First-principles data

Calculations on intermetallic LaCuSn (P63mc) (using the LaAuSn cell parameters) with PBEsol yield a density of states within about 0.2 eV of the Fermi level of 0.182 states/eV per atom.

With r2SCAN+D3(BJ), we obtain for tantalum niobium sulfide (Ta3Nb3S4) (Amm2) a computed band gap of 0.00 eV.

Calculations on CdZn4Se4Te (Imm2) with PET-MAD-S 1.6 (machine-learned potential) yield an energy of formation of -0.78 eV per atom.

Calculations on intermetallic Mg2WPt3 (P4/mmm) with PBEsol yield a lowest optical phonon at the zone centre (negative if imaginary) of 56.11 cm⁻¹, a resistivity from phonons at 300 K (in the basal plane) of 7.691 μΩ cm, a resistivity from phonons at 300 K (along c) of 12.37 μΩ cm, an electron-phonon coupling constant λ of 0.240 and an electrons' mean free path at 300 K of 17.57 nm.

With r2SCAN+D3(BJ), we obtain for HfSnS2Se2 (P-3m1) (-1.5% biaxial strain in the (0001) plane, other dimensions held) a computed band gap of 0.34 eV.

Calculations on intermetallic HfNiCuIn (F-43m) with mBEEF yield a computed band gap of 0.00 eV.

Calculations on TiZrCN (R3m) with PBEsol yield a density of states within about 0.2 eV of the Fermi level of 0.299 states/eV per atom, a mean Fermi velocity of 6.667 10⁵ m/s, a Drude plasma energy (mean over directions) of 6.085 eV, a Drude plasma energy (in the basal plane) of 5.986 eV, a Drude plasma energy (along c) of 6.278 eV and a resistivity times mean free path, ρλ (mean over directions) of 9.705 10⁻¹⁶ Ω m².

With PBEsol, we obtain for Rb2MgCdF6 (Fm-3m) (+0.75% biaxial strain in the (001) plane) (remark: without LO-TO splitting) a top optical phonon of 478 cm⁻¹.